Simulation summary

Task: estimate the r2SCAN+rVV10 result for P(OEt)3 adsorbed on hydroxylated α-Al2O3(0001), with 15.3 bridging OH per nm² (0.73 intact molecules per nm²).
Answer: shortest hydrogen bond (O-H···O, from the surface's H to the acceptor) 1.89 Å, largest change in P-O bond length on adsorption 0.022 Å and largest change in C-O bond length on adsorption 0.015 Å

Task: estimate the r2SCAN+rVV10 result for H2O adsorbed on an amorphous Si3N4 surface carrying 4.3 F and 4.3 NH per nm² (0.86 intact molecules per nm²) (remark: one small patch, and a learned potential made the glass; the surface is metastable, as it has a lower form; at best metastable, as a reacted form is lower in r2SCAN+rVV10).
Answer: shortest hydrogen bond (N-H···O, from the surface's H to the acceptor) 1.86 Å and largest change in O-H bond length on adsorption 0.014 Å

Q: What does r2SCAN+rVV10 give for HfCp2Cl2 adsorbed on TiN(111), with a full layer of NH in the places of the next N (1.08 intact molecules per nm²) (remark: an idealized termination)?
A: The shortest hydrogen bond (N-H···Cl, from the surface's H to the acceptor) is 2.57 Å, the largest change in Hf-C bond length on adsorption is 0.042 Å, the largest change in Hf-Cl bond length on adsorption is 0.023 Å and the largest change in C-C bond length on adsorption is 0.012 Å.

Task: estimate the r2SCAN+rVV10 result for H2O2 adsorbed on α-cristobalite SiO2(101) with 4.9 Si-CH3 per nm² (0.61 intact molecules per nm²).
Answer: shortest hydrogen bond (O-H···O, from the adsorbate's H to the acceptor) 1.92 Å, largest change in O-H bond length on adsorption 0.010 Å and largest change in O-O bond length on adsorption -0.003 Å